Computed values

clean Cu(111) surface versus an a-SiO₂ surface with 4.1 OH groups per nm², initial uptake of Co(CO)3(NO) with no inhibitor, precursor gas at 10 Pa by transition-state theory on optB88-vdW//r2SCAN+rVV10 (no better than guessing on published processes) (remark: r2SCAN+rVV10 missed its lab check on sticking probabilities; first steps on ideal surfaces, not a film's selectivity; one patch of a glass that a learned potential made; the limits are for a further step that takes 1 s or no time; the slab has a lower form; this approach missed its lab check on selectivity) → lower limit of log10 of the uptake rate on Cu(111) over that on SiO2 (150 °C) 7.3, lower limit of log10 of the uptake rate on Cu(111) over that on SiO2 (250 °C) 3.3, lower limit of log10 of the uptake rate on Cu(111) over that on SiO2 (350 °C) 0.5, upper limit of log10 of the uptake rate on Cu(111) over that on SiO2 (150 °C) 10.7, upper limit of log10 of the uptake rate on Cu(111) over that on SiO2 (250 °C) 8.8, upper limit of log10 of the uptake rate on Cu(111) over that on SiO2 (350 °C) 7.2